1. a free-standing (112) film of 8 cation layers cut from tetragonal (P42/nmc) ZrO2, indexed on a 3.6 × 3.6 × 5.2 Å cell, 1×2 cell, bare: r2SCAN+rVV10 (remark: this method missed its lab check; it may have no barrier to the lower form; only metastable) change from the bulk in the spacing between cation layers 7 and 8 (counted from the face with the higher vacuum level) -20.2 %
2. C2H2 adsorbed on W(110): optB88-vdW//rev-vdW-DF2 (remark: the same calculation in rev-vdW-DF2 missed its lab check) adsorption energy (negative if bound) -4.32 eV, formation energy (against CH4(g) and H2(g)) 0.11 eV